Computed values

r²SCAN+SOC predicts that the (010) surface of KZrSe2F (#11) (d_slab = 7.7 Å) (remark: doubtful: it includes the strain energy of another functional's geometry) has a surface energy of 0.47 J/m2. PET-OMAD-S (machine-learned potential) predicts that neutral V_Cu in copper(I) tetrathiophosphate (#215) (32-site supercell, all Δμ = 0 relative to the elemental phases) has a formation energy of 0.29 eV. HSE06 predicts that neutral V_Sn in Sr3Au2Sn2 (#12) (28-site supercell, all Δμ = 0 relative to the elemental phases) (remark: doubtful: it includes the strain energy of another functional's geometry) has a formation energy of 1.37 eV. SOGGA predicts that BaVNiP2 (#119) has a magnetic moment of 0.19 μB/atom. PBEsol predicts that W2Fe3P (#194) has a volume of 11.7 Å³/atom. HSE12s predicts that the (010) surface of Na2Li2NpO5 (#8) (d_slab = 4.5 Å) has an electron affinity of 1.70 eV. r²SCAN+SOC predicts that the (100) surface of Pd3Se (#63) (d_slab = 3.8 Å) has a work function of 4.40 eV. r2SCAN gives the (100) surface of LaYBi (#129) (d_slab = 4.6 Å) a work function of 2.96 eV. v2-sregTM gives a thin (001)-oriented layer of HfAg (roughly 13 Å in thickness, outermost Hf sites occupied by Ta) a work function of 4.69 eV. rVV10 gives a two-dimensional structure of NbFe2Te3 (#11) (2 monolayers) a magnetic moment of 0.72 μB/atom. HSE06 predicts that a neutral Ca vacancy in Ca2MgZn3 (P63/mmc) (36-atom cell, from the pure elements) (remark: doubtful: it includes the strain energy of another functional's geometry) has a formation energy of 1.30 eV. PET-OMat-S (machine-learned potential) predicts that the (11-20) surface of BaCaNi4Ge2 (#187) (d_slab = 6.1 Å) has a surface energy of 1.00 J/m2. MACE-MPA-0 (machine-learned potential) gives neutral V_Au in Ni2AuGa (#123) (32-site supercell, all Δμ = 0 relative to the elemental phases) a formation energy of 1.12 eV. PET-OMat-S (machine-learned potential) gives Se_N in AgCNS (#58) (1 in every 8 substituted) a substitution energy of 1.30 eV. vdW-DF3-opt1 predicts that NbSe2Cl2 (#2) has a calculated band gap of 1.02 eV. LDA gives the (11-20) surface of hexagonal lanthanum oxysulphide (d_slab = 6.0 Å) a calculated smallest direct gap of 2.178 eV. r2SCAN predicts that neutral V_Sc (next to 12 Sc) in Sc7In (#225) (32-atom cell, Sc-rich growth conditions) has a formation energy of 2.42 eV. HSE06 predicts that the (110) surface of RbBi2Br7 (#2) (d_slab = 12.7 Å) (remark: doubtful: it includes the strain energy of another functional's geometry) has a surface energy of 0.13 J/m2. r2SCAN gives Cr_Sc in wolframite-type scandium orthotantalate (#13) (1 in every 4 substituted) a substitution energy of 4.08 eV. PBEsol predicts that the (11-20) surface of ordered In0.75Ga0.25Te (#166) (d_slab = 6.4 Å) has a density of states within about 0.2 eV of the Fermi level of 0.253 states/eV per atom. PBEsol predicts that CsInBr3 (#225) has a volume of 36.7 Å³/atom. HSE06 predicts that the (10-10) surface of YZrP2 (#166) (d_slab = 8.8 Å) has a work function of 3.86 eV. HSE06 predicts that neutral Th_Fe in ThFe4P12 (#204) (34-site supercell, all Δμ = 0 relative to the elemental phases) (remark: doubtful: it includes the strain energy of another functional's geometry) has a formation energy of 6.54 eV. r2SCAN gives a neutral Zr vacancy (site 1 of 3) in HfZr3Ta2N6 (Cm) (36-atom cell, from the pure elements) a formation energy of 2.29 eV. PBEsol predicts that Cu_Si (site 2 of 2) in kyanite (Al2SiO5) (#2) (1 in every 8 substituted) (remark: doubtful: the cell isn't fully relaxed) has a substitution energy of 9.96 eV. In experiments on Sn (I41/amd), the mean surface energy is 0.673 J/m² (at melting point, in vacuum, zero creep). WC predicts that the (001) surface of bct Sn (I4/mmm) (16.9 Å film) (remark: doubtful: it includes the strain energy of another functional's geometry) has a surface energy of 0.52 J/m2. PBEsol predicts that the (100) surface of ordered GaP0.6As0.4 (#5) (d_slab = 13.1 Å) has a surface energy of 1.14 J/m2. HSE06 gives O_N (site 2 of 3) in SrZnC2N4 (#11) (1 in every 16 substituted) a substitution energy of -0.73 eV. rMS-RPBEl gives Sc4In2AlN7 (#44) a calculated widest gap near the Fermi level of 1.517 eV and a calculated gap between filled and empty levels of 1.517 eV. HSE06 predicts that La_Ba in Ba2OsHO6 (#8) (1 in every 10 substituted) (remark: not the ground state; doubtful) has a calculated widest gap near the Fermi level of 1.075 eV. In experiments on bulk PtGe2 (Pnnm), the band gap is 0 eV (metallic, no gap). PBEsol gives the (110) surface of platinum digermanide (#58) (d_slab = 12.7 Å) a calculated band gap of 0.00 eV. PBEsol gives ScNi4Cu (#216) a density of states within about 0.4 eV of the Fermi level of 0.969 states/eV per atom.